First-principles data

With r²SCAN, we obtain for an O atom (bonded to 2 Ga and 1 Zn; 2.83 Å from the defect) at interstitial H (charge -1; as H on metal; nearest metals In at 1.8 Å, Ga at 2.8 Å, In at 3.1 Å, In at 3.1 Å and Zn at 3.2 Å) in amorphous InGaZnO₄ with a low mass density of 4.75 g cm⁻³ (remark: such values missed their lab check; a learned potential made the glass; usually not the lowest form at this charge) an electric quadrupole coupling constant C_Q of the O-17 nucleus of 5.49 MHz and an asymmetry ηQ of the quadrupole coupling tensor of 0.62.